Calculated properties

Within HSE06 with spin-orbit coupling where it matters, over all directions, LiCu2Si3P3S3 (P31m) (carriers: electrons) is found to have an average electron effective mass of 0.33 m₀.

Ba2PbTiO6 (Fm-3m) was studied in r²SCAN, without spin-orbit coupling, over all directions, where its average electron effective mass equals 0.38 m₀.